First-principles data

The (100) facet of PbSn$_{4}$ in I$\bar{4}$m2 (thickness t = 7.0 Å) was studied in DFT (PBE), where its density of states within about 0.2 eV of the Fermi level equals 0.402 states/eV per atom. The (001) facet of PtCu$_{2}$ in Immm (thickness t = 11.9 Å) was studied in r2SCAN meta-GGA, where its density of states within about 0.2 eV of the Fermi level equals 0.454 states/eV per atom. The (100) facet of C38-type MnAlGe (thickness t = 3.8 Å) was studied in DFT (PBE), where its density of states within about 0.2 eV of the Fermi level equals 0.807 states/eV per atom, its spin polarisation near the Fermi level equals -43.95 % and its largest spin moment on one atom equals 2.866 μB. WGeSi in P4/nmm was studied in DFT (PBEsol), where its density of states within about 0.2 eV of the Fermi level equals 0.160 states/eV per atom, its shear modulus (Hill average) equals 170.7 GPa, its Young's modulus (Hill average) equals 403.0 GPa, its elastic constant C11 equals 396.5 GPa, its elastic constant C12 equals 124.6 GPa and its elastic constant C13 equals 102.3 GPa. Within DFT (PBEsol), a thin film exposing the (100) face of RuP (approximately 8 Å thick, with Sb on the outermost P sites) is found to have a density of states within about 0.2 eV of the Fermi level of 0.767 states/eV per atom. Within DFT-LDA, a two-dimensional crystal of Ge$_{2}$MnTe$_{4}$ in R3m (thickness 1 layer) is found to have a density of states within about 0.2 eV of the Fermi level of 0.459 states/eV per atom, a spin polarisation near the Fermi level of -6.44 % and a largest spin moment on one atom of 3.155 μB. The (001) facet of In in Fm$\bar{3}$m (thickness t = 11.7 Å) was studied in DFT (PBE) (remark: doubtful), where its density of states within about 0.2 eV of the Fermi level equals 0.435 states/eV per atom. A two-dimensional crystal of HfSeTe in P3m1 (thickness of 2 layers) was studied in PW91, where its density of states within about 0.2 eV of the Fermi level equals 0.218 states/eV per atom. Within DFT-LDA, ordered W$_{0.4}$Mo$_{0.6}$ in Fmmm is found to have a density of states within about 0.2 eV of the Fermi level of 0.551 states/eV per atom. Within DFT (PBEsol), Ti$_{2}$CuAl in Pmmm is found to have a density of states within about 0.2 eV of the Fermi level of 0.963 states/eV per atom, a mean Fermi velocity of 3.160 10⁵ m/s, a shear modulus (Hill average) of 56.44 GPa, a Young's modulus (Hill average) of 147.6 GPa, a Poisson's ratio (Hill average) of 0.308 and a longitudinal speed of sound in a polycrystal of 6.217 km/s. The (110) facet of WReB in Fmmm (thickness t = 6.1 Å) was studied in DFT (PBE), where its density of states within about 0.2 eV of the Fermi level equals 0.843 states/eV per atom. Within DFT (PBEsol), RuCoCuAl$_{3}$ in Amm2 is found to have a density of states within about 0.2 eV of the Fermi level of 0.452 states/eV per atom, a spin polarisation near the Fermi level of -7.89 % and a largest spin moment on one atom of 0.378 μB.